Simulation summary

When Cl6Cs2NaPu [I4/m, #87] is calculated with r2SCAN+U, the magnetic moment on the plutonium atom is 4.70 Bohr magnetons.
When Tl2WCl2F4 [C2/m] is calculated with r2SCAN+U, the formation energy relative to the convex hull is 0.0 meV per atom and the theoretical density is 6.46 g cm⁻³.
We ran HSE06 on La3AuGeS7 [P63] and found that its calculated VBM–CBM gap is 2.67 eV.
We ran r2SCAN on GaGe3Ni4 [Pmc21, #26] and found that its CIELAB lightness L* is 77, its CIELAB red-green coordinate a* is -1, its yellowness (b*) is 7 and its metric chroma C*_ab is 7.